DFT results

When the point defect Se_O in monoclinic HfO2 (charge +3, spin 1/2, on the O site with 3 Hf at a mean 2.08 Å, about C1 symmetry, nucleus: Hf with 6 O at 2.00 to 2.30 Å and 1 Se at 2.55 Å, 2.55 Å from the atom with the most spin) is calculated with PBEsol on HSE06 geometries (remark: this charge is never the stable one; the isotropic part lacks core polarization), the ¹⁷⁷Hf isotropic hyperfine parameter a_iso is -5.54 MHz and the ¹⁷⁷Hf anisotropic hyperfine parameter b (A∥ = a + 2b) is 0.68 MHz.